We ran EAM (force field) on Ta₂Pt [I4/mcm] and found that its atomic volume is 17.8 Å³ per atom. We ran v2-sregTM on a (100)-oriented surface of Ru₂CuAl₃ [P4/nmm] (6.3 Å thick layer) and found that its mean density of states in a window of roughly ±0.2 eV centred on EF is 0.487 states/eV per atom. When a (100)-oriented surface of Ag₂GeSTe₂ [Cmc2₁] (19.5 Å thick layer) is calculated with hybrid DFT (HSE06), the E_surf is 0.07 J m-2. When a (100)-oriented surface of Co₅Cu₂ [Immm] (6.2 Å thick layer) is calculated with AM05, the mean density of states in a window of roughly ±0.2 eV centred on EF is 1.172 states/eV per atom and the maximum atom-resolved spin moment is 1.869 μB. When TaNbCo3Al3 [P4mm] is calculated with PET-OMat-S (machine-learned potential), the atomic volume is 14.1 Å³ per atom. We ran DFT (LDA) on a sheet of CaPb2O2Cl2 and found that its ionization potential is 6.50 eV. When S_P in Ti₈C₃P₂N₃ [P-3m1] (x_S = 16.7%) is calculated with MS-PBEl, the mean density of states in a window of roughly ±0.4 eV centred on EF is 0.297 states/eV per atom. We ran hybrid DFT (HSE06) on a (100)-oriented surface of In₆PSb₅ [C2/m] (12.9 Å thick layer) and found that its calculated energy band gap is 0.00 eV. We ran DFT (r2SCAN) on Mo_Ti (14-fold site) in Ti₆BSb₂ [P-62m] (1/18 substitution) and found that its mean density of states in a window of roughly ±0.4 eV centred on EF is 0.733 states/eV per atom. We ran PET-OMat-S (machine-learned potential) on V_Ge[0] (site 3 of 3) in ordered NbWGe₁.₅Si₂.₅ [Pmm2] (24-atom supercell, referenced to the pure elements) and found that its ΔEf is 2.30 eV. When V_Mo[0] (site 4 of 4) in Nb₃Mo₁₃ [Pm-3m] (Mo-rich case, periodic cell with 32 atoms) is calculated with PET-OMAD-S (machine-learned potential), the ΔEf is 3.02 eV. We ran DFT (LDA) on V_Bi[0] in NaMnBi [P4/nmm] (24-atom supercell, referenced to the pure elements) (remark: doubtful: it includes the strain energy of another functional's geometry) and found that its ΔEf is 2.49 eV.